When the reaction O-GeH3* + O3 → O-GeH2(OOOH)* (oxidant's insertion; following O-H* + Ge2H6 → O-GeH3* + GeH4; the grafted Ge is bonded to one O of the surface; GeH3 = germyl) on hydroxylated (101) surface of α-cristobalite SiO2, 4.9 OH nm⁻², all single silanols (1.63 nm² supercell) is calculated with transition-state theory on rev-vdW-DF2//r2SCAN+rVV10 (remark: not checked against measurements; one determinant describes ozone poorly), the log10 of the rate constant in s⁻¹ from the adsorbed state at 300 °C is 10.7 and the log10 of the rate constant in s⁻¹ from the adsorbed state at 400 °C is 10.8.